Ni2Co5Mn3 (P4/mmm) | PBEsol+DMFT (remark: not the ground state) | max. long-lived d moment (PM state): 2.410 μ_B | largest instantaneous d-shell moment m_inst: 2.937 μ_B
V2TaTiO6 (R3) | PBEsol+DMFT | max. long-lived d moment (PM state): 2.667 μ_B | largest instantaneous d-shell moment m_inst: 2.829 μ_B
AgCu4F8 (C2/m), neutral F vacancy (site 1 of 3), 26-atom cell | PBEsol+DMFT | max. long-lived d moment (PM state): 0.977 μ_B | largest instantaneous d-shell moment m_inst: 0.991 μ_B
MnSr2Ge2O7 (P-421m), neutral vacant O site (VO) (site 1 of 3), periodic cell with 48 atoms | PBEsol+DMFT | max. long-lived d moment (PM state): 4.836 μ_B | largest instantaneous d-shell moment m_inst: 4.852 μ_B
MoV3S8 (P1), As substituting for S (site 5 of 8), 1 in 16 | PBEsol+DMFT | max. long-lived d moment (PM state): 0.584 μ_B | largest instantaneous d-shell moment m_inst: 1.861 μ_B
Cr3Si-type PtTi3, Au incorporated on the Ti sublattice (AuTi), 1-in-24 replacement | PBEsol+DMFT | max. long-lived d moment (PM state): 0.198 μ_B | largest instantaneous d-shell moment m_inst: 1.644 μ_B
Sn2RhCa (P21/m) | PBEsol+DMFT | max. long-lived d moment (PM state): 0.046 μ_B | largest instantaneous d-shell moment m_inst: 1.096 μ_B | QP mass enhancement: 1.034
Sc3Zr3MnAs2 (P31m), neutral Mn-on-As antisite, 27-atom cell | PBEsol+DMFT | max. long-lived d moment (PM state): 2.592 μ_B | largest instantaneous d-shell moment m_inst: 3.037 μ_B
Mn2RuZnN (P4/mmm), neutral Ru vacancy, 40-atom cell | PBEsol+DMFT | max. long-lived d moment (PM state): 3.080 μ_B | largest instantaneous d-shell moment m_inst: 3.353 μ_B
NbSeBr3 (P2/c), neutral interstitial Nb (Nb_i), periodic cell with 40 atoms | PBEsol+DMFT | max. long-lived d moment (PM state): 1.099 μ_B | largest instantaneous d-shell moment m_inst: 1.850 μ_B
V2W2S7Se (P3m1), Cl incorporated on the S sublattice (Cl_S) (site 6 of 7), 1-in-21 replacement | PBEsol+DMFT | max. long-lived d moment (PM state): 0.595 μ_B | largest instantaneous d-shell moment m_inst: 1.902 μ_B
Cu2ZnSnS4 (I-42m), Nb substituting for Sn, 1 in 4 | PBEsol+DMFT | max. long-lived d moment (PM state): 0.925 μ_B | largest instantaneous d-shell moment m_inst: 1.794 μ_B
Hf2ZrVS8 (P2/m), Cl substituting for S (next to 2 Hf and 1 V), 1 in 16 | PBEsol+DMFT | max. long-lived d moment (PM state): 1.813 μ_B | largest instantaneous d-shell moment m_inst: 2.271 μ_B
thortveitite (Sc2Si2O7) (C2/m), Pd substituting for Sc, 25% Pd | PBEsol+DMFT | max. long-lived d moment (PM state): 0.807 μ_B | largest instantaneous d-shell moment m_inst: 1.198 μ_B
Al5Co2 (R-3m) | PBEsol+DMFT | max. long-lived d moment (PM state): 0.324 μ_B | largest instantaneous d-shell moment m_inst: 1.388 μ_B | QP mass enhancement: 1.572
GaNiTlF6 (P312), neutral interstitial Li atom (Li_i), periodic cell with 27 atoms | PBEsol+DMFT | max. long-lived d moment (PM state): 1.947 μ_B | largest instantaneous d-shell moment m_inst: 1.961 μ_B